DFT results

ordered W$_{0.25}$Mo$_{0.75}$S$_2$ (Pmm2, #25) (shear strain of +5.4% between the [100] and [010] directions) was studied in PBE+D3(BJ), where its lowest optical phonon at the zone centre (negative if imaginary) equals 25.57 cm⁻¹, its mean electronic relative permittivity equals 12.52 and its long-wavelength refractive index (mean over directions) equals 3.538.
Within MACE-MPA-0 (machine-learned potential), ordered Hf$_{0.5}$Zr$_{0.5}$SeTe (P2/m, #10) (remark: doubtful: it relaxed to a cell whose proportions differ from the given one's by over 8%) is found to have a lowest optical phonon at the zone centre (negative if imaginary) of 45.54 cm⁻¹.
Ag$_3$Cl$_4$Cu (R$\bar{3}$m, #166) was studied in PET-OMAD-S (machine-learned potential), where its lowest optical phonon at the zone centre (negative if imaginary) equals 24.97 cm⁻¹.
Within r2SCAN+D3(BJ), RbCuTe (P4/nmm) (+1% biaxial strain in the (001) plane) is found to have a lowest optical phonon at the zone centre (negative if imaginary) of -54.27 cm⁻¹.